Calculated properties

Y2Cr2O7 (I4_1/a, tetragonal) by r2SCAN+U -> depth of the other spin channel's band edge below the valence band maximum 0.79 eV, opposite-spin CBM relative to the overall CBM 1.67 eV
Cs3NpF7 (Cm, monoclinic) by r2SCAN+U -> depth of the other spin channel's band edge below the valence band maximum 2.16 eV, opposite-spin CBM relative to the overall CBM 0.58 eV
K3NpCl7 (Cm, monoclinic) by r2SCAN+U -> depth of the other spin channel's band edge below the valence band maximum 0.01 eV, opposite-spin CBM relative to the overall CBM 0.86 eV
SrCrF6 (C2/m, monoclinic) by r2SCAN+U -> depth of the other spin channel's band edge below the valence band maximum 1.20 eV, opposite-spin CBM relative to the overall CBM 1.52 eV
Ag2PbNpBr8 (P-1) by r2SCAN+U -> depth of the other spin channel's band edge below the valence band maximum 0.07 eV, opposite-spin CBM relative to the overall CBM 0.86 eV
Zn3Mn2O7 (Cmc21) by r2SCAN+U -> depth of the other spin channel's band edge below the valence band maximum 0.08 eV, opposite-spin CBM relative to the overall CBM 1.54 eV
NaCe3GeS7 (P63) by r2SCAN -> depth of the other spin channel's band edge below the valence band maximum 1.18 eV, opposite-spin CBM relative to the overall CBM 0.39 eV
Li2La3CmSb2O12 (P1) by r2SCAN -> depth of the other spin channel's band edge below the valence band maximum 0.52 eV, opposite-spin CBM relative to the overall CBM 0.06 eV